First-principles data

- NiMn [Pnma, no. 62]: r2SCAN calculated density 7.92 g/cc, energy of cohesion 4.14 eV/atom, density of states at the Fermi level 0.411 per eV per atom
- AgYO₂ [P6₃/mmc, no. 194]: r2SCAN calculated density 5.76 g/cc, energy of cohesion 5.64 eV/atom
- hafnium tritelluride [P2₁/m, no. 11]: r2SCAN+rVV10 calculated density 8.00 g/cc, decomposition energy ΔE_d (compound minus competing phases) 13 meV atom⁻¹, energy of cohesion 4.28 eV/atom, density of states at the Fermi level 0.30 per eV per atom
- Co₂Li₇F₁₁ [P-1, no. 2]: r2SCAN+rVV10 calculated density 3.32 g/cc, decomposition energy ΔE_d (compound minus competing phases) 51 meV atom⁻¹, energy of cohesion 4.42 eV/atom
- VRa₁₁O₁₃ [P4/mmm, no. 123]: r2SCAN+U calculated density 8.48 g/cc, decomposition energy ΔE_d (compound minus competing phases) 23 meV atom⁻¹
- lutetium(III) telluride [R-3c, no. 167]: r2SCAN+rVV10 calculated density 7.33 g/cc, decomposition energy ΔE_d (compound minus competing phases) 42 meV atom⁻¹, energy of cohesion 4.85 eV/atom [experiment: Lu2Te3 (Fddd): density = 7.8 g/cm³]
- CsNiF4 [P4/mmm]: r2SCAN+U calculated density 4.76 g/cc, decomposition energy ΔE_d (compound minus competing phases) 66 meV atom⁻¹, density of states at the Fermi level 0.09 per eV per atom
- MnNaB₂O₅ [P-1, no. 2]: r2SCAN+U calculated density 2.93 g/cc, decomposition energy ΔE_d (compound minus competing phases) 27 meV atom⁻¹
- SnS4 [P1]: r2SCAN+rVV10 calculated density 3.23 g/cc, decomposition energy ΔE_d (compound minus competing phases) 27 meV atom⁻¹, energy of cohesion 3.44 eV/atom
- FeCs₄S₅ [P-1, no. 2]: r2SCAN+rVV10 calculated density 3.49 g/cc, energy of cohesion 3.45 eV/atom
- NiK₂F₅ [P4/mmm, no. 123]: r2SCAN+U calculated density 3.00 g/cc
- RuFeSr₂O₆ [C2/m, no. 12]: r2SCAN calculated density 5.91 g/cc, decomposition energy ΔE_d (compound minus competing phases) -53 meV atom⁻¹